Calculated properties

Task: estimate the r2SCAN ΔSCF on HSE06 geometries result for an O atom (bonded to 1 H at 1.01 Å, 2 In at 2.12 to 2.19 Å and 1 W at 2.37 Å; bonded to the added H and W; 6.0 Å into the amorphous InGaZnO4 from the other interface) at W on Ga's site with added H (charge +3; spin moment 1 μB; 6.8 Å into the amorphous InGaZnO4 from the interface) in a stack of a-SiO2/a-InGaZnO4 stack (remark: atoms' shifts narrowly missed their lab check; one small model of the interface; the mean of any spin-split line; includes a wider rearrangement of the stack; an unsure alignment).
Answer: O 1s core-level shift with respect to the mean binding energy in the interior of a-InGaZnO4 without the defect 1.84 eV

Q: What does DFT-LDA give for tetragonal (P42/nmc) Hf0.5Zr0.5O2 (clamped to the polar phase's (101) plane at +3% biaxial strain, in its own lowest orientation, one quasi-random Hf16Zr16O64 cell) (remark: not checked against measurements; the tetragonal cell is distorted, and is tetragonal only on average)?
A: The calculated E_gap is 4.19 eV.